formula, symmetry, functional, result
monoclinic Rb₃Sr₂NpS₆, "C2/m, monoclinic", r²SCAN+rVV10, hole effective mass along the b axis 3.6 m0; effective hole mass along a direction 2° from the a axis 10 m0
NdAuSn, P63/mmc, r2SCAN meta-GGA, distance between the nearest gold and tin atoms 2.70 Å; distance between the nearest neodymium and gold atoms 3.37 Å
cubic V₆CoPt, "Pm-3, cubic", r2SCAN meta-GGA, interband contribution to ε2 at 3 eV 18; interband contribution to ε2 at 5 eV 8.5
tetragonal La₂MgAg₃Ga₄, "P-4m2, tetragonal", r2SCAN meta-GGA, calculated electronic band gap 0.0 eV
hexagonal Ti₅CSb₃, "P6₃/mcm, hexagonal", r2SCAN meta-GGA, distance between the nearest titanium and carbon atoms 2.18 Å; dNN(Ti–Ti) 2.75 Å; distance between the nearest titanium and antimony atoms 2.78 Å
monoclinic Ba₂PbIrO₆, "C2/m, monoclinic", r2SCAN meta-GGA, 5d-projected electron count per Ir site in the occupied bands 6.1; normalized first moment of the occupied Ir 5d projected density of states about the VBM -5.14 eV; 2p-projected electron count per O site in the occupied bands 5.0; normalized first moment of the occupied O 2p projected density of states about the VBM -2.99 eV
VMo2B4, Immm, r2SCAN meta-GGA, total magnetic moment per atom 0.0 Bohr magnetons per atom
monoclinic Ta₄V₂Ga₃C₃, "C2/c, monoclinic", r2SCAN meta-GGA, density of states at the Fermi level 0.48 per eV per atom